DFT results

## X1-Lu2SiO5, (001) surface, O termination above half a plane of Lu2Si2O2, O, O and O
r2SCAN results
energy of occupied surface states above the valence band maximum: 1.11 eV
average surface stress (f_xx + f_yy)/2 (positive in tension): 1.5 N/m

## Fe2O3 [Pna21], (120) surface, ending in O (out of Fe2O4) over half a plane of O, half a plane of Fe2O2, half a plane of Fe4O4, half a plane of Fe2O2, half a plane of O, Fe, Fe2O3 (out of Fe2O4) and O
r²SCAN+U results
energy of occupied surface states above the valence band maximum: 0.69 eV
unoccupied surface-state position below the conduction band edge: 0.10 eV
average surface stress (f_xx + f_yy)/2 (positive in tension): 1.1 N/m

## K2NaGaP2 [Ibam, orthorhombic], (011) surface, P termination above K
r²SCAN+rVV10 results
energy of occupied surface states above the valence band maximum: 0.21 eV
average surface stress (f_xx + f_yy)/2 (positive in tension): 0.2 N/m

## K3SmAs2S8 [C2/c], (110) surface, ending in half a plane of K over As
r²SCAN+rVV10 results
remark: 4f levels left out
energy of occupied surface states above the valence band maximum: 0.53 eV
average surface stress (f_xx + f_yy)/2 (positive in tension): 0.2 N/m

## Ba3TeS2 [P-3m1, trigonal], (10-11) surface, half a plane of Te termination above Ba
r²SCAN+rVV10 results
energy of occupied surface states above the valence band maximum: 0.31 eV
average surface stress (f_xx + f_yy)/2 (positive in tension): 0.4 N/m

## Ba2CaF6 [Immm, orthorhombic], (001) surface, half a plane of CaF2 termination above 2 F
r2SCAN results
energy of occupied surface states above the valence band maximum: 0.29 eV
average surface stress (f_xx + f_yy)/2 (positive in tension): 0.3 N/m

## Cd(H2PO3)2·H2O [P-1, triclinic], (010) surface, H termination above O
r²SCAN+rVV10 results
energy of occupied surface states above the valence band maximum: 0.30 eV
unoccupied surface-state position below the conduction band edge: 0.18 eV
average surface stress (f_xx + f_yy)/2 (positive in tension): 0.6 N/m

## Ce2NCl3 [Ibam, orthorhombic], (011) surface, Ce termination above Cl
r²SCAN+U results
energy of occupied surface states above the valence band maximum: 0.12 eV
unoccupied surface-state position below the conduction band edge: 0.14 eV
average surface stress (f_xx + f_yy)/2 (positive in tension): -0.1 N/m